Computed values

Within PBEsol on r2SCAN geometries, the model's 15 W atoms bonded to ten W and one O in the electrode in a stack of a-HfO₂ between tungsten (110) contacts (remark: atoms' shifts narrowly missed their lab check; one small model of the interface; the stack has a lower, rebuilt form) is found to have an average initial-state shift of the tungsten 4f binding energy with respect to its mean value inside the electrode of 0.10 eV, a minimum initial-state W 4f core-level shift relative to the mean line inside the electrode of -0.18 eV and a maximum W 4f initial-state CLS with respect to the average line position in the electrode interior of 0.53 eV.